DFT results

At the r2SCAN-D4//PBE0-D3(BJ) level, the gas-phase reaction YCp2I → YCp2 + I (remark: not checked against measurements) shows a bond dissociation enthalpy at 298 K of 395.8 kJ/mol.